Q: What does DFT (r2SCAN) give for ordered Zn<sub>0.75</sub>Cd<sub>0.25</sub>P<sub>2</sub> [#1]?
A: The theoretical band-gap energy is 1.47 eV.

Q: What does r2SCAN+SOC give for ordered AlP<sub>0.4</sub>As<sub>0.4</sub>Sb<sub>0.2</sub> [#160] (at 6 GPa)?
A: The theoretical band-gap energy is 0.14 eV.